r2SCAN+rVV10 predicts that adsorbed N₂H₄ on hydroxylated bixbyite-type In₂O₃(111), 3.4 bridging OH/nm² (coverage 0.56 per nm², intact) has a shortest N_ads–In_surf bond distance of 2.41 Å, a shortest H···O hydrogen-bond distance (adsorbate N-H donor) of 1.85 Å, a largest-magnitude change in N-H bond length on adsorption (signed) of 0.021 Å and a largest change in N-N bond length on adsorption of 0.012 Å.